Calculated properties

[r2SCAN meta-GGA] TeSO4 (Ima2): Kurtz–Perry effective second-harmonic generation coefficient dKP = 3.76 pm/V, maximum second-order NLO coefficient d for co-polarized fundamental and SH waves = 5.37 pm/V, Miller δ = 0.130 pm/V
[r2SCAN meta-GGA] tetragonal Cd2GeSiP4 (I-4, no. 82): Kurtz–Perry effective second-harmonic generation coefficient dKP = 84.6 pm/V, maximum second-order NLO coefficient d for co-polarized fundamental and SH waves = 116 pm/V, Miller δ = 0.108 pm/V
[r2SCAN meta-GGA] monoclinic HgZn2Te3 (mercury zinc telluride) (Cc, no. 9): Kurtz–Perry effective second-harmonic generation coefficient dKP = 107 pm/V, maximum second-order NLO coefficient d for co-polarized fundamental and SH waves = 150 pm/V, Miller δ = 0.186 pm/V
[r2SCAN meta-GGA] tetragonal lithium calcium silicate (Li2CaSiO4) (I-42m, no. 121): Kurtz–Perry effective second-harmonic generation coefficient dKP = 0.37 pm/V, maximum second-order NLO coefficient d for co-polarized fundamental and SH waves = 0.51 pm/V, Miller δ = 0.054 pm/V